DFT results

Within PBEsol, W2NbCN2 (space group Imm2) is found to have a V/N of 11.0 Å^3/atom.

Within r²SCAN, ScMg2 (space group Cmcm) is found to have an average DOS within approximately ±0.2 eV of the Fermi level of 0.682 states/eV per atom.

SrMg2H6 (space group P-31m) (-2.25% biaxial strain in the (11-20) plane, other dimensions held) was studied in r²SCAN, where its lowest zone-center optical phonon frequency (negative if imaginary) equals 66.76 cm⁻¹.

Pt2NiGa (space group P4/mmm) (+2.25% shear strain between [001] and [100]) was studied in r²SCAN, where its average DOS within approximately ±0.2 eV of the Fermi level equals 0.454 states/eV per atom, its ⟨v_F⟩ equals 3.735 10⁵ m/s, its spin polarization around the Fermi energy equals -51.84 %, its highest spin moment of any atom equals 0.708 Bohr magnetons, its ΔE vs. the undeformed cell equals 2.191 meV per atom and its shearing stress equals 2.257 GPa.